Computed values

Compound & Symmetry & Theory & ΔE$_f$ [eV atom⁻¹] \\
\hline
Na$_2$SnSi$_3$O$_9$ & P6$_3$/m, No. 176 & HSE06 & -2.48 \\
ZnHf$_3$N$_2$ & P6$_3$/mmc, No. 194 & r²SCAN & -1.29 \\
Ti$_5$VC$_3$ & C2/m, No. 12 & r²SCAN & -0.70 \\
Sc$_4$SiTe$_3$ & P2/c, No. 13 & r²SCAN & -1.24 \\